Ba2SnTiO6 in #225
functional: HSEsol
calculated minimum direct band gap: 4.464 eV

CuAg3Hg2Si2S8 in P1, at 1.5 GPa
functional: HSE06 hybrid DFT
calculated minimum direct band gap: 1.745 eV